First-principles data

compound, case, method, remark, result
a-Si3N4 with 4.3 NH2/nm² and 4.3 NH/nm², "reaction N-H* + benzaldehyde → N-(benzaldehyde·H)*, 1.16 nm² cell", optB88-vdW//r²SCAN+rVV10, r2SCAN+rVV10 missed its lab check on barriers; its edge-sharing tetrahedra may be unusually reactive; one patch of a glass that a learned potential made; the slab has a lower form, transition-state energy relative to the adsorbed state 1.10 eV; E_TS − E(separated reactants) 0.21 eV
"Si(111), with one H on each top Si atom", "etch step (*Si)GeHCl2 → *SiCl + GeHCl(g) (GeHCl leaving), 1.15 nm² cell", rev-vdW-DF2//r²SCAN+rVV10, r2SCAN+rVV10 missed its lab check on barriers, "activation energy E_a 1.13 eV; barrier for the reverse step, starting from an intermediate 0.55 eV; overall activation energy with desorption included, taken as the largest climb from any state to a later one 1.17 eV"
H-covered GaN(0001) surface with (2×2) periodicity and N adatoms, "reaction Al(CH3)3(g) + H* → Al(CH3)2* + CH4(g) (exchange with a surface group; the molecule's C atom bonds to the surface group's H atom, and the rest of the molecule stays on the surface) at a surface N adatom, 1.05 nm² cell", HSE06-D3(BJ)//r²SCAN+rVV10, not checked against measurements; a lower path may exist, "forward reaction barrier from the adsorbed state 1.00 eV; saddle-point energy relative to the separated reactants -0.19 eV; barrier for the back reaction of the adsorbed products 1.46 eV; overall reaction barrier, maximum energy rise from any state to a subsequent state, including product desorption 1.00 eV"
clean (110) facet of rutile-structured TiO2, "etch step *OH + *OH → *O + H2O(g) (H2O forming from OH and a neighbouring OH; once the site has reacted with 2 HBr), 1.15 nm² cell", ωB97M-V//r²SCAN+rVV10, not checked against measurements; sensitive to the slab's thickness; the initial surface may have a lower form, activation energy E_a 1.67 eV; E_TS − E_products(ads) 1.07 eV
amorphous SiO2 surface bearing 4.1 OH per square nanometre, "etch step (*O)3Si(OH) + HF(g) + HF(g) → (*O)2SiF(OH) + *OH + HF(g) (HF breaking the Si-O back bond, with a second HF as the proton's relay), at a site where one Si atom starts bonded to O at 1.59, O at 1.61, O at 1.64, O at 1.65 Å, 1.45 nm² cell", ωB97M-V//r²SCAN+rVV10 with a CCSD(T) cluster correction, "r2SCAN+rVV10 missed its lab check on barriers; one patch of a glass that a learned potential made; one site of one small amorphous model; the saddle covers only part of the step; the surface is metastable, as it has a lower form", intrinsic barrier from the adsorbed state 1.27 eV; transition-state energy vs. reactants at infinite separation 0.18 eV; E_TS − E_products(ads) 0.59 eV
a-Al2O3 slab with 7.2 surface OH per nm², "reaction C2H2N3* + H* → triazole at a full inhibitor layer of 1,2,4-triazole (bound by triazole + OH* → C2H2N3* + H2O; 2.7 per nm²), 1.11 nm² cell", optB88-vdW//r²SCAN+rVV10, r2SCAN+rVV10 missed its lab check on layers' densities and losses; one patch of a glass that a learned potential made; the slab has a lower form, "activation energy barrier 2.25 eV; reaction energy ΔE, products in the adsorbed state 0.99 eV; reaction energy to the separated products 2.78 eV; gaseous product desorption energy 1.79 eV"
bare Ru(0001), "reaction SiH3* → SiH2* + H* (further dissociation; following SiH4 → SiH3* + H*; the grafted Si is bonded to three Ru of the surface), 1.01 nm² cell", rev-vdW-DF2//r²SCAN+rVV10, not checked against measurements; other bonds change too, E_a from the start of the path 0.01 eV; reverse activation energy 0.14 eV
clean TiN(100), "reaction Ru(dmbd)(CO)3 → Ru(dmbd)(CO)2* + CO* (Ru(dmbd)(CO)3 = tricarbonyl(2,3-dimethylbutadiene)ruthenium) at a full inhibitor layer of butanethiol (bound by BuSH → C4H9S* + ½ H2; 5.6 per nm²), 1.78 nm² cell", r²SCAN+rVV10, "not checked against measurements; from a constrained structure, not a true saddle; its electronic state is in doubt; the inhibitors move aside, over an unknown barrier; the reference layer relaxed to a lower form", transition-state energy relative to the adsorbed state 6.09 eV
clean Si0.5Ge0.5(001)-(2×1) with a_in-plane = a_Si (ε = −2.0%), "reaction BH3(g) → BH2* + H* (dissociative adsorption) at the two atoms of one dimer (bare Ge and bare Ge), 2.36 nm² cell", rev-vdW-DF2//r²SCAN+rVV10, r2SCAN+rVV10 missed its lab check on barriers; one random arrangement of the alloy, forward reaction barrier from the adsorbed state 0.19 eV; saddle-point energy relative to the separated reactants -1.00 eV; reverse activation energy 0.14 eV
amorphous HfO2 with 6.7 OH per nm², "reaction FC6H4NH2 → FC6H4NH2* (which only swaps a proton with the surface), 1.19 nm² cell", optB88-vdW//r²SCAN+rVV10, "r2SCAN+rVV10 missed its lab check on barriers; a lower path may exist; one patch of a glass that a learned potential made; the saddle may be that of another motion; the step only swaps a proton, and leaves the molecule whole", transition-state energy relative to the adsorbed state 1.19 eV; E_TS − E(separated reactants) -0.24 eV
bare Mo(110), "reaction MoO2Cl2 → MoOCl2* + O* at a full inhibitor layer of aniline (bound by aniline → C6H6N* + ½ H2; 2.6 per nm²), 1.54 nm² cell", r²SCAN+rVV10, "not checked against measurements; the adsorbed precursor is ionized, so this holds only at about one per cell; the inhibitors move aside, over an unknown barrier", transition-state energy relative to the adsorbed state 0.13 eV
hydroxylated wz-ZnO(0001) with 5.6 bridging OH per nm², "reaction O-H* + GaMe3 → O-GaMe2* + CH4 (first ligand exchange), 1.08 nm² cell", r²SCAN+rVV10, this method missed its lab check on barriers; a more strongly bound state lies off this path; the polar slab has an unscreened field, forward reaction barrier from the adsorbed state 1.17 eV
bare tungsten(110), "reaction W(CO)6 → W(CO)5* + CO*, 1.13 nm² cell", rev-vdW-DF2//r²SCAN+rVV10, r2SCAN+rVV10 missed its lab check on barriers; a lower path may exist; other bonds change too; the adsorbed molecule has a nearly broken bond, transition-state energy relative to the adsorbed state 0.16 eV
bare Ge(001)-2×1 surface, "reaction As (adatom) + Ge (top layer) → As (top layer) + Ge (adatom) (an adatom's exchange into the top layer), 2.56 nm² cell", RPBE//r²SCAN+rVV10, not checked against measurements, reaction barrier 0.89 eV; reverse activation energy 0.98 eV
"clean strained-Si (001) surface (2×1, −1.5% in-plane strain)", "reaction Al (adatom) + Si (top layer) → Al (top layer) + Si (adatom) (an adatom's exchange into the top layer), 2.29 nm² cell", HSE06-D3(BJ)//r²SCAN+rVV10, not checked against measurements; a lower path may exist, reaction barrier 1.68 eV; reverse barrier relative to an intermediate state 1.30 eV